Computed values

Formula; Symmetry; System; Theory; Remark; Result
TaN; P-6m2; nickel diffusing by the vacancy mechanism, substituting for N, as a complex with a vacant N site; r²SCAN; "not checked against measurements; activation energies built on it missed their lab check"; "migration barrier within the (001) plane 3.37 eV; upper-bound activation energy for migration in three dimensions 5.90 eV; highest transition-state energy among the impurity hops, referenced to the ground-state impurity–vacancy complex 0.37 eV"
amorphous indium-zinc oxide (5:1 In:Zn); -; In atom (bonded to 5 O at 2.08 to 2.24 Å) (the lower in coupling of 2 such), quenched, defect-free, sample ID 2; r²SCAN with semicore states; "such values missed their lab check, which had only other elements; a learned potential made the glass"; ¹¹⁵In NQCC (C_Q) 262 MHz
gas-phase dissociative ionization e⁻ + SiMe3Et → SiMe2Et⁺ + CH3 + 2 e⁻; -; -; ωB97M-V//ωB97X-D3(BJ); not checked against measurements; thermochemical threshold Eth(0 K) 10.00 eV
the gas-phase protolysis SiH2I2 + N2H4 → SiHI2NHNH2 + H2; -; -; PBE0-D3(BJ)//ωB97X-D3(BJ); -; reaction enthalpy ΔHr (298 K) -57.0 kJ/mol
interstitial O in amorphous InGaZnO4 of low density (4.75 g/cm³); -; at a site where it rests at charge 0 as a peroxide ion, with O bonded to Ga at 1.91 Å, In at 2.21 Å, and O bonded to Zn at 2.06 Å, In at 2.22 Å; HSE06 (relaxed in HSE06); "a learned potential made the glass; not checked against measurements, and a related check on crystals missed; one site in one model"; (2-/0) transition level above the valence band 1.18 eV
H2 adsorbed on fluorinated β-Ga2O3(010) with 2.9 terminal and 8.7 bridging F per nm²; -; molecular adsorption, coverage 0.73 nm⁻²; HSE06-D3//r²SCAN+rVV10; "not checked against measurements; the surface is metastable, as it has a lower form"; adsorption energy (negative if bound) -0.24 eV
reaction TiCpCl* → TiCl* + (Cp)* on Si-terminated TiSi(210) (axes b < c < a); -; -; optB88-vdW//rev-vdW-DF2; this method puts whole depositions too far uphill; reaction energy with each species adsorbed separately 1.39 eV
Si3N4 in the amorphous state; -; reaction Si-N + HF → Si-F + H-N of one molecule with one Si-N bond, single reaction site picked for a low TS: breaking bond 1.78 Å, first shell of attacked Si 4 N, first shell of leaving N 3 Si, angles to the bond at leaving atom 116° and 125°; rev-vdW-DF2 on r²SCAN+rVV10 geometries; "barely checked against measurements; a learned potential made the glass; probably about 0.2 eV too low, to judge by coupled cluster on molecules; the attacked bond doesn't fully break"; ETS (vs. free gas + empty glass) 0.30 eV